[DFT (r2SCAN)] Ag1 O6 Ru1 Te1 (space group P-31c): energy above hull (E_hull) = 0.0 meV per atom, cohesive energy (E_coh) = 4.06 eV atom⁻¹, ρ = 6.15 g/cc, energy of formation including the spin-orbit interaction = -0.887 eV atom⁻¹
[r2SCAN+U] Mn1 O5 Se1 (space group C2/c): energy above hull (E_hull) = 108 meV per atom, ρ = 4.23 g/cc
[r2SCAN+rVV10] ordered Hg0.5Cd0.5Te (space group I-42d): energy above hull (E_hull) = 5 meV per atom, cohesive energy (E_coh) = 2.10 eV atom⁻¹, ρ = 6.81 g/cc, energy of formation including the spin-orbit interaction = -0.339 eV atom⁻¹
[r2SCAN+rVV10] aluminum chloride (space group C2/m): energy above hull (E_hull) = 0.0 meV per atom, cohesive energy (E_coh) = 3.78 eV atom⁻¹, ρ = 2.51 g/cc [measured: cohesive energy = 1395.6 kJ/mol (298.15 K, enthalpy of atomisation at 298 K), density = 2.44 g/cm³ (given as relative density)]